Computed values

Calculations on GeSc2Te4 [#82] with DFT (PBEsol) yield a K_0 of 20 GPa. Calculations on Ru4Rh5 [I4/mmm] with DFT (PBEsol) (remark: without LO-TO splitting) yield a highest phonon wavenumber at q = 0 (without LO–TO splitting) of 261 cm⁻¹. With DFT-LDA, we obtain for the (001) surface plane of RuAsSe [#14] (film 5.7 angstroms in thickness) an E_vac − E_F of 5.19 eV. With HSE06 hybrid DFT, we obtain for CsNaPo [#129] a calculated energy gap of 2.05 eV. With DFT-LDA, we obtain for the (10-10) surface plane of Ti6SnSb2 [#189] (film 18.6 angstroms in thickness) an E_vac − E_F of 3.97 eV. Calculations on the (001) surface plane of Hf2CrN3 [#71] (film 9.2 angstroms in thickness) with r2SCAN meta-GGA yield an average DOS within approximately ±0.2 eV of the Fermi level of 0.260 states/eV per atom, a spin polarization near E_F of 17.64 % and a largest local magnetic moment (spin contribution) of 2.572 μ_B. With TM, we obtain for TaV2N [#12] an average DOS within approximately ±0.2 eV of the Fermi level of 0.556 states/eV per atom and a mean magnitude of the group velocity on the Fermi surface of 3.272 10⁵ m/s. With HSE06 hybrid DFT, we obtain for the (110) surface of RhCoAl2 [Fm-3m] (12.3 Å film) (remark: doubtful: it includes the strain energy of another functional's geometry) a γ_surf of 2.20 J/m2.